Simulation summary

GaAl2P3 (Cc), at 600 K
functional: r²SCAN
median free path (heat carriers): 150 nm
median speed (heat carriers): 3.9 km/s
median lifetime (heat carriers): 36 ps

Mg2SiSe4 (I-42m, no. 121), at 600 kelvin
functional: r2SCAN+rVV10
median free path (heat carriers): 20 nm
median speed (heat carriers): 2.0 km/s
median lifetime (heat carriers): 9.5 ps

LaSbO4 (P21/c), at 600 K
functional: r²SCAN
median free path (heat carriers): 7.4 nm
median speed (heat carriers): 2.0 km/s
median lifetime (heat carriers): 3.5 ps

K3Cu2O4 (Cmcm, no. 63), at 600 kelvin
functional: r²SCAN
median free path (heat carriers): 3.3 nm
median speed (heat carriers): 2.6 km/s
median lifetime (heat carriers): 1.4 ps

Mg2Ga2Te5 (P-3m1), at 300 K
functional: r2SCAN+rVV10
median free path (heat carriers): 21 nm
median speed (heat carriers): 1.7 km/s
median lifetime (heat carriers): 13 ps

BaCoP2O7 (P-1, no. 2), at 300 kelvin
functional: r2SCAN+U
median free path (heat carriers): 16 nm
median speed (heat carriers): 2.5 km/s
median lifetime (heat carriers): 6.2 ps

BaHBr (P4/nmm), at 300 K
functional: r2SCAN+rVV10
median free path (heat carriers): 16 nm
median speed (heat carriers): 1.6 km/s
median lifetime (heat carriers): 11 ps

Ti3V2O9 (C2/c, no. 15), at 600 kelvin
functional: r2SCAN+U
median free path (heat carriers): 16 nm
median speed (heat carriers): 4.2 km/s
median lifetime (heat carriers): 2.6 ps